DFT results

1. Mo(110) (clean surface), Mo(CO)6 adsorbed, lateral cell area: 1.12 nm²: r2SCAN+rVV10 (remark: the adsorbed molecule has a nearly broken bond) change in the cell's dipole moment on adsorption (positive if its positive end points outward) -0.23 e Å, change in work function on adsorption 0.32 eV, zero-point correction to the adsorption energy -0.10 eV, harmonic entropy of adsorption (250 °C, 1 bar) -230 J/(mol K)
2. Pd3In (Pm-3m, #221), single-crystalline, specularity parameter p = 0, average over crystal orientations: r2SCAN + SOC + a Boltzmann size-effect model (remark: not checked against measurements; its bulk resistivity comes from a calculation that missed its lab check) square-wire resistivity at 295 K (5 nm wide) 32.6 μΩ cm, square-wire resistivity at 295 K (10 nm wide) 21.8 μΩ cm, square-wire resistivity at 295 K (20 nm wide) 16.2 μΩ cm, square-wire resistivity at 295 K (50 nm wide) 12.8 μΩ cm
3. indium gallium zinc oxide (R3m, #160), erbium on the zinc site: DD-RSH-CAM (remark: a further charge may be stable; this method missed its lab check) highest stable charge 1 e, lowest stable charge 0.00 e
4. hydroxylated monoclinic ZrO2(-111), with 4.5 bridging OH per nm², reaction O-H* + MoO2Cl2 → O-MoO2Cl* + HCl at a full inhibitor layer of butylphosphonic acid (bound by BuPO3H2 + OH* → PC4H10O3* + H2O; 4.5 per nm²), 1.33 nm² cell: optB88-vdW//r2SCAN+rVV10 (remark: not checked against measurements; from a constrained structure, not a true saddle; the reference layer relaxed to a lower form) transition-state energy (relative to the separated reactants) 2.95 eV, activation barrier (from the adsorbed state) 3.60 eV, shift of the transition-state energy by the inhibitor (inhibited less uninhibited surface, each at its best site) 4.81 eV